{"formula": "CsNpCl6", "sg": "P-1", "xc": "r2SCAN+rVV10", "magnetisation [T]": 0.096}
{"formula": "Pt2MnGe", "sg": "Cmcm", "xc": "r2SCAN", "field gradient Vzz (Pt) [×10²¹ V/m²]": 13.3, "field gradient's asymmetry (Pt)": 0.50}
{"formula": "TaFe9Al2", "sg": "P4/mmm", "xc": "r2SCAN+SOC", "magnetic anisotropy constant [MJ/m³]": 0.36, "magnetic anisotropy energy [meV per magnetic atom]": 0.037, "magnetic anisotropy field [T]": 0.58, "magnetic hardness parameter": 0.44, "bound on the energy product [kJ/m³]": 443}
{"formula": "Sr2Ga", "sg": "Cmcm", "xc": "r2SCAN", "resistivity times mean free path along worst axis [×10⁻¹⁶ Ω m²]": 49.8}
{"formula": "cubic BP(110) deposited on orthorhombic Bi2SiO5(110)", "xc": "r2SCAN+rVV10 with HSE06 band edges", "remark": "this method missed its lab check", "conduction offset (film less substrate) [eV]": -0.36}
{"formula": "Bi5Os2O12", "sg": "C2/m", "xc": "r2SCAN", "field gradient Vzz (Os) [×10²¹ V/m²]": 29.9, "field gradient's asymmetry (Os)": 0.92, "quadrupole coupling size (Os) [MHz]": 621, "highest NQR line (Os) [MHz]": 352}
{"formula": "ternary skutterudite Ge3Ir2S3", "sg": "R-3", "case": "F on S's site, site 18f at 0.03 0.19 0.83", "xc": "HSE06", "transition level above valence band (+1/-1) [eV]": 0.99, "transition level below conduction band (+1/-1) [eV]": 0.60}
{"formula": "orthorhombic Zn2SnO4(101) [spinel (111)] deposited on hexagonal K3Bi(0001)", "xc": "r2SCAN+rVV10 with HSE06 band edges", "remark": "this method missed its lab check", "conduction offset (film less substrate) [eV]": -0.01}
{"formula": "ordered ZrSe0.5S1.5", "sg": "Pmn21", "xc": "r2SCAN+SOC", "remark": "The undoped crystal's own electrons and holes change the coefficient by 10 μV/K or more up to 10¹⁸ per cm³ at 900 K, and the second set's often at heavier doping and lower temperature too. Those values hang on the gap, and on giving electrons and holes the same relaxation time. r2SCAN usually makes a gap too narrow. HSE06 gives these bands a gap of 1.45 eV", "undoped Seebeck coefficient (900 K) [μV/K]": -4}
{"formula": "CaMgTe2", "sg": "R-3m", "xc": "HSE06+SOC", "undoped Seebeck coefficient (900 K) [μV/K]": -372}
{"formula": "MoRh2Pt2", "sg": "C2/m", "xc": "r2SCAN", "field gradient Vzz (Pt) [×10²¹ V/m²]": -3.31, "field gradient's asymmetry (Pt)": 0.03}
{"formula": "R-3m GeSb2Te4(0001) on R-3c IrF3(01-12)", "xc": "r2SCAN+rVV10 with HSE06 band edges", "remark": "this method missed its lab check", "conduction offset (film less substrate) [eV]": -1.98}
{"formula": "Zr2Pt3Au3", "sg": "R32", "xc": "r2SCAN", "field gradient Vzz (Au) [×10²¹ V/m²]": -24.4, "field gradient's asymmetry (Au)": 0.80, "quadrupole coupling size (Au) [MHz]": 322, "highest NQR line (Au) [MHz]": 177}
{"formula": "Ba2Pd6PtSi", "sg": "C2/m", "xc": "r2SCAN", "field gradient Vzz (Pt) [×10²¹ V/m²]": -22.0, "field gradient's asymmetry (Pt)": 0.07}
{"formula": "Ba2MgC6O6N6", "sg": "R-3", "case": "Ba on Mg's site, in equilibrium with the phases into which the crystal would decompose", "xc": "r2SCAN with HSE06 band edges", "formation energy with Fermi level at valence band top (charge +1) [eV]": 0.05, "formation energy with Fermi level at valence band top (charge 0) [eV]": 0.78}
{"formula": "RbAlSiO4", "sg": "Pna21", "case": "evaluated at temperature T = 300 K", "xc": "r2SCAN", "lattice thermal conductivity [W/(m K)]": 1.8, "isotopically pure lattice thermal conductivity [W/(m K)]": 1.8, "lattice thermal conductivity in 100 nm grains [W/(m K)]": 1.7, "lattice thermal diffusivity [mm²/s]": 1.0, "heat capacity weighted anharmonic linewidth percent of frequency": 3.4}